{"formula": "C₁₂H₁₇ClFNO", "sg": "P2₁", "xc": "r²SCAN+rVV10", "field gradient Vzz (F) [×10²¹ V/m²]": 27.2, "field gradient's asymmetry (F)": 0.17}
{"formula": "AlRuCoSc", "sg": "F-43m", "xc": "DFT-r2SCAN", "mean Bader charge (Sc) [e]": 1.49, "mean Bader charge (Co) [e]": -0.95, "mean Bader charge (Ru) [e]": -2.07, "mean Bader charge (Al) [e]": 1.53}
{"formula": "NaSn2VCl8", "sg": "P2/m", "xc": "r²SCAN+U+rVV10", "electron mass (along c) [m_e]": 2.3}
{"formula": "C10H4Cl2N4S4", "sg": "P21/c", "xc": "r²SCAN+rVV10 shifted to the HSE06 gap", "onset of direct absorption at 10 per μm [eV]": 2.12, "efficiency of an ideal solar cell 0.5 μm thick by direct absorption [%]": 19.6}